| crystal | space group | system | method | remark | result |
|---|---|---|---|---|---|
| Cs2K2TeO5 | P42/mnm, no. 136 | - | r²SCAN | - | Cs 5p orbital occupancy per atom 5.9; cesium 5p band centre (filled states only, valence band top at zero) -7.59 eV; K 3p orbital occupancy per atom 6.0; potassium 3p band centre (filled states only, valence band top at zero) -12.41 eV; Te 5s orbital occupancy per atom 0.7; tellurium 5s band centre (filled states only, valence band top at zero) -8.65 eV |
| Zr2(PO4)3 | R-3c | - | r²SCAN | metallic, and in good metals electrons carry most of the heat | K/G 2.65; longitudinal acoustic velocity 6.76 km s⁻¹; shear sound velocity 3.39 km s⁻¹; vm 3.80 km s⁻¹; TD 453 K; theoretical minimum κL 1.2 W/m·K |
| Cs2CrPu2Se6 | C2/m, no. 12 | - | r²SCAN+rVV10 | - | Fermi-level density of states 0.62 per eV per atom |
| HfZrMoPt | P4mm | - | r²SCAN | - | mean imaginary dielectric constant ε₂ due to interband transitions at wavelengths of 800 to 2500 nm 41 |
| YRhAl3 | Pnma, no. 62 | - | r²SCAN | - | spectral width of the indefinite-permittivity range 0.00 eV; mean imaginary dielectric constant ε₂ due to interband transitions at wavelengths of 800 to 2500 nm 39 |
| CaIr2Zn2B | P4/mmm | - | r²SCAN | - | theoretical energy gap 0.00 eV |
| EuYNi2Ge4 | Amm2, no. 38 | Eu-151 Moessbauer spectrometry | r²SCAN | - | δIS (Eu, rel. to EuF3) -8.3 mm/s; e²qQ for Eu 7.43 mm/s; EFG tensor eigenvalue Vzz for Eu 5.91 ×10²¹ V/m²; asymmetry parameter of the electric field gradient at Eu 0.32 |
| KGdSiS4 | P21, no. 4 | - | r²SCAN+rVV10 | - | density of states effective mass for electrons 32 m₀; electron effective density of states (Nc) at 300 K 4.6e+21 cm⁻³; splitting between the lowest CB and the next like-spin CB 0.01 eV; effective hole mass 1.3 m₀; m*_DOS,h 4.2 m₀; VB effective density of states at 300 K 2.2e+20 cm⁻³ |
| Sr2Np2N5 | Ima2, no. 46 | - | r²SCAN shifted to the HSE06 gap | - | refractive index na at 589 nm 3.83; index of refraction along b at a wavelength of 589 nm 3.75; index of refraction for c-polarized light (589 nm) 3.54 |
| ErNiAl | P-62m, no. 189 | - | r²SCAN | - | shear modulus 37.4 GPa; Young's modulus (Y) 100 GPa; Poisson coefficient 0.34; crystal density 8.02 g cm⁻³; incompressibility K 105 GPa; A^U 2.1 |
| C13H13ClN2O2 | P21, no. 4 | - | r²SCAN+rVV10 | - | mean net atomic charge of C from Bader analysis 0.25 e; mean net atomic charge of H from Bader analysis 0.18 e; mean net atomic charge of O from Bader analysis -1.28 e; mean net atomic charge of N from Bader analysis -1.38 e; mean net atomic charge of Cl from Bader analysis -0.25 e |
| ZnInAlTeSe3 | P1, no. 1 | - | r²SCAN+rVV10 | - | elastic tensor component C44 29.0 GPa; elastic tensor component C55 28.8 GPa; elastic tensor component C66 35.9 GPa; elastic tensor component C14 1.1 GPa; elastic tensor component C15 -3.0 GPa; elastic tensor component C16 4.9 GPa |
| Zn3Sb4O6F6 | I-43m | - | r²SCAN | - | EFG tensor eigenvalue Vzz for Zn -2.38 ×10²¹ V/m²; asymmetry parameter of the electric field gradient at Zn 0.00; size of the Zn NMR quadrupolar coupling CQ 7.02 MHz; frequency of the uppermost Zn NQR line 2.11 MHz; EFG tensor eigenvalue Vzz for Sb -38.6 ×10²¹ V/m²; asymmetry parameter of the electric field gradient at Sb 0.00 |
| La6RuZn2 | Amm2, no. 38 | - | r²SCAN | - | formation energy from the elements -0.23 eV/atom |
| V2NiGa | Immm, no. 71 | - | r²SCAN | - | volume dependence of the magnetic moment, ∂ln m/∂ln V 3.29; incompressibility K 153 GPa |
| CaMg5Bi4 | P-3m1, no. 164 | - | r²SCAN+rVV10 | - | splitting of the top two valence bands 0.13 eV |